Calculated properties

| Compound | System | Method | Remark | Free energy rise between the two structures that determine the ωB97M-V barrier (25 °C) [kJ/mol] |
|---|---|---|---|---|
| the aqueous cleavage of the Si-Si bond of Si(SiH3)2(OH)-SiH3 (a cluster model of silicon) by HF2⁻ | 6 further explicit waters, etchant at 1 mol/L, associative path | B3LYP-D4/C-PCM | this method missed its lab check | 90.9 |
| Ti-N bond-breaking reaction in wet etching of an oxidized titanium nitride surface (modeled as the cluster Ti(OH)3-NH2) by aqueous HF2⁻ | extra explicit waters: 3, etchant: 1 M, path: new group binds to the metal first | B3LYP-D4/C-PCM | this method missed its lab check; the metal has fewer neighbors than in many solids, so may react far more easily than its film; the metal may hold too few waters; ωB97M-V's barriers on metals are below measured ones | 27.2 |
| aqueous GeH(SiH3)F-SiH3 + F⁻ reaction (Ge–Si cleavage, SiGe cluster model) | with 3 extra explicit water molecules and 1 M etchant, via an associative route | B3LYP-D4/C-PCM | this method missed its lab check; ωB97M-V's barriers for Ge and SiGe are far above those from measured etch rates | 161.1 |
| the aqueous cleavage of the Si-H bond of Si-H at a corner of a ten-atom cage cut from silicon and capped with H, as on a (111) face (a cluster model of silicon) by HF | 3 further explicit waters, etchant at 1 mol/L, direct path with no adduct | B3LYP-D4/C-PCM | this method missed its lab check | 140.7 |
| the aqueous cleavage of the Ge-Ge bond of Ge(GeH3)3-GeH3 (a cluster model of germanium) by HF2⁻ | 3 further explicit waters, etchant at 1 mol/L, direct path with no adduct | B3LYP-D4/C-PCM | this method missed its lab check; ωB97M-V's barriers for Ge and SiGe are far above those from measured etch rates | 177.3 |
| the aqueous oxidation of the Si-Si bond of SiH(OH)2-SiH3 (a cluster model of silicon) by peracetic acid | 3 further explicit waters, etchant at 1 mol/L, multistep oxidation | B3LYP-D4/C-PCM | this method missed its lab check | 65.2 |
| aqueous Si–O cleavage of Si(OH)F2-OH by the HF/H3O⁺ pair | 3 more waters included explicitly, 1 mol dm⁻³ etchant with its components already associated, proceeds associatively | B3LYP-D4/C-PCM | this method missed its lab check | 43.8 |
| aqueous cleavage of the Si-H bond of Si(SiH3)3-H (a cluster model of silicon) by HF with acetic acid | adduct-free direct pathway, 1 M etchant as a preformed complex, 3 added explicit waters | B3LYP-D4/C-PCM | this method missed its lab check | 106.5 |
| aqueous-phase Si–O bond-breaking reaction between H3PO4 and Si(OH)F2-OH | with 3 extra explicit water molecules and 1 M etchant, via an associative route | B3LYP-D4/C-PCM | this method missed its lab check | 26.9 |
| the aqueous oxidation of the Si-Si bond of Si(SiH3)F2-SiH3 (a cluster model of silicon) by peracetic acid | 3 further explicit waters, etchant at 1 mol/L, multistep oxidation | B3LYP-D4/C-PCM | this method missed its lab check | 43.1 |
| aqueous cleavage of the Hf-O bond of Hf(OH)3-OZr(OH)3 (a cluster model of doped or mixed HfO2) by OH⁻ | 3 additional explicit water molecules, 1 M etchant, hydrolysis | B3LYP-D4/C-PCM | this method missed its lab check; the metal has fewer neighbors than in many solids, so may react far more easily than its film; the metal may hold too few waters; ωB97M-V's barriers on metals are below measured ones; forms with a further bridge, which can be much lower, were left out | 44.5 |
| Si–H oxidation in Si(SiH3)(OH)2–H (Si cluster model) by CH3CO3H(aq) | multistep oxidation in 1 M etchant with 3 extra explicit solvent waters | B3LYP-D4/C-PCM | this method missed its lab check | 80.5 |
| aqueous oxidation of the Si-Si bond of SiF2-Si on an edge of a ten-atom cage cut from silicon and capped with H, as on a (100) face (a cluster model of silicon) by peracetic acid | multistep oxidation in 1 M etchant with 3 extra explicit solvent waters | B3LYP-D4/C-PCM | this method missed its lab check | 45.9 |
| Si–Si bond oxidation in SiH2(OH)-Si(SiH3)3 (Si cluster model) by aqueous HO2⁻ | multistep oxidation in 1 M etchant with 3 extra explicit solvent waters | B3LYP-D4/C-PCM | this method missed its lab check | 45.4 |
| the aqueous oxidation of the Si-Ge bond of Si(GeH3)3-GeH3 (a cluster model of SiGe) by peracetic acid | 3 further explicit waters, etchant at 1 mol/L, one-step oxidation | B3LYP-D4/C-PCM | this method missed its lab check; ωB97M-V's barriers for Ge and SiGe are far above those from measured etch rates | 120.0 |
| the aqueous cleavage of the Si-O bond of Si(OH)2-O in the ring Si(OH)2O(Si(OH)2O)2 (a cluster model of strained SiO2) by HF | 3 further explicit waters, etchant at 1 mol/L, associative path | B3LYP-D4/C-PCM | this method missed its lab check | 40.3 |
| aqueous cleavage of the Si-N bond of SiH3-NHSiH3 (a cluster model of hydrogen-rich nitride or polysilazane) by F⁻ | with 3 extra explicit water molecules and 1 M etchant, via an associative route | B3LYP-D4/C-PCM | this method missed its lab check; rough, as its top isn't a saddle; ωB97M-V's Si-N barriers are far below those from measured etch rates | 87.8 |
| aqueous cleavage of the Si-As bond of Si(OH)3-AsH2 (a cluster model of arsenic-doped silicon) by OH⁻ | with 3 extra explicit water molecules and 1 M etchant, via an associative route | B3LYP-D4/C-PCM | this method missed its lab check | 70.0 |
| aqueous cleavage of the Ge-Ge bond of Ge(GeH3)(OH)2-GeH3 (a cluster model of germanium) by water (helped by F⁻) | 3 extra explicit H2O, [etchant] = 1 M, direct route, no adduct | B3LYP-D4/C-PCM | this method missed its lab check; ωB97M-V's barriers for Ge and SiGe are far above those from measured etch rates | 117.7 |
| breaking of the silicon–silicon bond in Si(GeH3)(SiH3)(OH)-SiH3 (a molecular model of SiGe) by the F⁻ ion in water | with 3 extra explicit water molecules and 1 M etchant, via an associative route | B3LYP-D4/C-PCM | this method missed its lab check | 94.0 |
| rupture of the Si–O bond of the HSQ model compound SiH3–OSiH3 by the HF2⁻ anion in aqueous media | with 3 extra explicit water molecules and 1 M etchant, via an associative route | B3LYP-D4/C-PCM | this method missed its lab check | 71.1 |
| aqueous-phase Si–O bond scission by HF + H3O⁺ in the SiO2 model cluster Si(OSiH3)(OH)2-OSiH3 | 3 more waters included explicitly, 1 mol dm⁻³ etchant with its components already associated, proceeds associatively | B3LYP-D4/C-PCM | this method missed its lab check | 75.0 |
| Si–H cleavage of SiH3-H by F⁻ (in water) | with 3 extra explicit water molecules and 1 M etchant, via an associative route | B3LYP-D4/C-PCM | this method missed its lab check | 117.7 |
| Si–Ge bond oxidation in SiH3-GeH3 (SiGe cluster model) by aqueous H2O2 | multistep oxidation in 1 M etchant with 3 extra explicit solvent waters | B3LYP-D4/C-PCM | this method missed its lab check; ωB97M-V's barriers for Ge and SiGe are far above those from measured etch rates | 129.1 |